First-principles data

## tetragonal ordered Hf$_{0.5}$Zr$_{0.5}$RuSb (space group P$\bar{4}$m2, #115), ε_[110] = +2.4%, uniaxial
r2SCAN results
density of states within about 0.2 eV of the Fermi energy: 1.255 states/eV per atom
ΔE vs. the undeformed cell: 5.670 meV atom⁻¹
σ (uniaxial, tension positive): 3.555 GPa

## tetragonal Sc$_2$HfZnN (space group P4/mmm, #123)
LDA results
density of states within about 0.2 eV of the Fermi energy: 0.380 states/eV per atom

## tetragonal Y$_2$ScInO (space group P4/mmm, #123)
mBEEF results
density of states within about 0.2 eV of the Fermi energy: 0.721 states/eV per atom

## rhombohedral VTaC$_2$ (space group R$\bar{3}$m, #166), with the lattice vectors of HfTaC$_2$
LDA results
density of states within about 0.2 eV of the Fermi energy: 0.490 states/eV per atom
mean Fermi speed: 4.169 10⁵ m/s

## cubic Zr$_2$MoAu (space group Fm$\bar{3}$m, #225), +1% (001) biaxial strain
HSE06 results
density of states within about 0.2 eV of the Fermi energy: 0.732 states/eV per atom
mean Fermi speed: 4.076 10⁵ m/s
ΔE vs. the undeformed cell: 2.236 meV atom⁻¹
mean in-plane stress (negative in compression): 1.973 GPa

## TiNbAu (space group P4/nmm)
r2SCAN+rVV10 results
density of states within about 0.2 eV of the Fermi energy: 0.857 states/eV per atom

## ZrNiSi2 (space group P4/nmm), on the lattice of TiNiSi2
LDA results
density of states within about 0.2 eV of the Fermi energy: 0.549 states/eV per atom

## tetragonal Ti$_2$NbSb (space group P4/mmm, #123)
MS-PBEl results
density of states within about 0.2 eV of the Fermi energy: 0.777 states/eV per atom
mean Fermi speed: 3.287 10⁵ m/s

## WC-type HfS
LDA results
density of states within about 0.2 eV of the Fermi energy: 0.073 states/eV per atom

## cubic IrRhZnAl (space group F$\bar{4}$3m, #216), -2.4% (110) biaxial strain
OFR2 results
density of states within about 0.2 eV of the Fermi energy: 0.242 states/eV per atom
mean Fermi speed: 9.248 10⁵ m/s
ΔE vs. the undeformed cell: 23.35 meV atom⁻¹
mean in-plane stress (negative in compression): -11.85 GPa

## trigonal TiSeTe (space group P$\bar{3}$m1, #164)
HSE06 results
density of states within about 0.2 eV of the Fermi energy: 0.289 states/eV per atom

## cubic ZrV$_4$W (space group F$\bar{4}$3m, #216), under an applied pressure of 3 GPa
OFR2 results
density of states within about 0.2 eV of the Fermi energy: 1.436 states/eV per atom

## tetragonal MgSn$_8$ (space group I4/mmm, #139), with the lattice vectors of MgIn$_8$
PBEsol+D3(BJ) results
remark: doubtful
density of states within about 0.2 eV of the Fermi energy: 0.509 states/eV per atom

## Ag2MgGeS2Te2 (space group Fmm2)
LDA results
density of states within about 0.2 eV of the Fermi energy: 0.076 states/eV per atom

## monoclinic AgIrCuAl$_3$ (space group P2/m, #10)
HSE06 results
density of states within about 0.2 eV of the Fermi energy: 0.296 states/eV per atom

## orthorhombic ordered Hf$_{0.75}$Ti$_{0.25}$Ir (space group Imm2, #44), -0.5% (100) biaxial strain
PBEsol results
density of states within about 0.2 eV of the Fermi energy: 0.698 states/eV per atom
ΔE vs. the undeformed cell: 1.186 meV atom⁻¹
mean in-plane stress (negative in compression): -2.081 GPa

## TiAg (space group Pmma), -1.2% biaxial strain in the (010) plane
HSE03 results
density of states within about 0.2 eV of the Fermi energy: 0.614 states/eV per atom
near-E$_F$ spin polarization: -9.65 %
largest local spin magnetic moment μ$_{spin}$: 1.264 μB
ΔE vs. the undeformed cell: 2.370 meV atom⁻¹
mean in-plane stress (negative in compression): -2.058 GPa

## Ti2GeN (space group P63/mmc)
rev-vdW-DF2 results
density of states within about 0.2 eV of the Fermi energy: 0.547 states/eV per atom

## hexagonal Sc$_2$PBi (space group P6$_3$/mmc, #194), +0.5% (11$\bar{2}$0) biaxial strain
OFR2 results
density of states within about 0.2 eV of the Fermi energy: 0.490 states/eV per atom
ΔE vs. the undeformed cell: 0.463 meV atom⁻¹
mean in-plane stress (negative in compression): 0.582 GPa

## orthorhombic CaRuO$_3$ (space group Cmcm, #63)
PBEsol results
density of states within about 0.2 eV of the Fermi energy: 0.618 states/eV per atom
Voigt–Reuss–Hill shear modulus: 86.50 GPa
Young's modulus (Voigt–Reuss–Hill average): 223.4 GPa
VRH Poisson's ratio: 0.291
aggregate compressional wave velocity V$_P$: 7.151 km s⁻¹
aggregate shear-wave velocity V$_S$: 3.880 km s⁻¹

## RhIn6 (space group P4/mmm), on the lattice of NiIn6
BEEF-vdW results
density of states within about 0.2 eV of the Fermi energy: 0.517 states/eV per atom

## δ-Al3Ni2 (space group P-3m1), -3% uniaxial strain along [11-20]
PBEsol results
density of states within about 0.2 eV of the Fermi energy: 0.261 states/eV per atom
ΔE vs. the undeformed cell: 8.408 meV atom⁻¹
σ (uniaxial, tension positive): -6.615 GPa

## monoclinic ordered PtSi$_{0.75}$Ge$_{0.25}$ (space group Pm, #6), ε = -3% along [001], all other strain components zero
TASK results
density of states within about 0.2 eV of the Fermi energy: 0.209 states/eV per atom

## Hg4S3Se (space group I4/mmm), on the lattice of Cd4S3Se
PBEsol results
density of states within about 0.2 eV of the Fermi energy: 0.444 states/eV per atom

## cubic AgGeSb (space group F$\bar{4}$3m, #216)
optB88-vdW results
density of states within about 0.2 eV of the Fermi energy: 0.286 states/eV per atom
mean Fermi speed: 5.844 10⁵ m/s

## B2 NiMn (space group Pm$\bar{3}$m, #221)
GW (G0W0@PBEsol) results
density of states within about 0.2 eV of the Fermi energy: 0.696 states/eV per atom
near-E$_F$ spin polarization: -43.67 %

## rhombohedral WTa$_2$VC$_3$ (space group R3m, #160)
r2SCAN+D3(BJ) results
density of states within about 0.2 eV of the Fermi energy: 0.400 states/eV per atom

## hexagonal MoNbS$_2$Se$_2$ (space group P$\bar{6}$m2, #187), with the lattice vectors of MoVS$_2$Se$_2$
rVV10+SOC results
density of states within about 0.2 eV of the Fermi energy: 0.573 states/eV per atom

## ScLa2Y (space group P4/mmm)
optB88-vdW results
density of states within about 0.2 eV of the Fermi energy: 1.465 states/eV per atom
mean Fermi speed: 2.791 10⁵ m/s

## rhombohedral InSb (space group R$\bar{3}$m, #166)
TM results
density of states within about 0.2 eV of the Fermi energy: 0.594 states/eV per atom
mean Fermi speed: 9.760 10⁵ m/s

## rhombohedral Ir$_4$Ni (space group R$\bar{3}$m, #166), -2% (0001) biaxial strain
LDA results
density of states within about 0.2 eV of the Fermi energy: 1.166 states/eV per atom

## trigonal ZrNiCuAl (space group P$\bar{3}$m1, #164)
PBEsol results
density of states within about 0.2 eV of the Fermi energy: 0.527 states/eV per atom
Voigt–Reuss–Hill shear modulus: 72.24 GPa
Young's modulus (Voigt–Reuss–Hill average): 186.7 GPa
elastic stiffness constant C$_{11}$: 259.4 GPa
elastic stiffness constant C$_{12}$: 102.2 GPa
elastic stiffness constant C$_{13}$: 94.04 GPa